Calculated properties

At the LDA level, a 2D sheet of I2Li4O (+2.25% biaxial strain in its plane) shows an electron affinity χ of 2.1 eV. At the r2SCAN level, a 2D sheet of BaSb2Te4 (on the lattice of PbSb2Te4) shows an electron affinity χ of 4.3 eV. At the PBE+D3(BJ) level, alpha-magnesium chloride (space group R-3m) shows a bulk modulus B_0 of 23 GPa. At the PBEsol level, cubic lithium bismuthide shows a mean atomic volume of 18 Å³ per atom. At the revPBE level, Hf3Si3N8 (space group R3) (+3.38% shear strain between [0001] and [1-100]) shows a calculated band gap of 2.8 eV. According to B3LYP, rock salt calcium sulfide (+2% uniaxial strain along [001]) has a calculated band gap of 4.0 eV. Measurements on unstrained CaS (NaCl structure, Fm-3m) find a band gap of 4.43 eV (2 K, indirect, X-Gamma). At the PBE level, α-silicon nitride (+3% biaxial strain in the (0001) plane) shows an out-of-plane strain ε_⊥ for the (0001) orientation of -1.487 %. At the PBEsol+U level, AlIn3O8Zn2 (space group R-3m) shows a direction-averaged hole mass m_h (harmonic mean) of 1.439 mₑ.